formula  system  functional  remark  Fermi energy relative to the Si VBM at which charge states +1 and 0 are equally stable [eV]  Fermi energy relative to the Si VBM at which charge states 0 and -1 are equally stable [eV]
Si dangling bond (backed by three O) near the interface of SiO2 on Si(001) under 1.5% biaxial compression  3.3 Å into the amorphous SiO2 from interface 2  TASK  one site in one model; one charge is only metastable; the same calculation in HSE06 missed its lab check  -0.27  1.53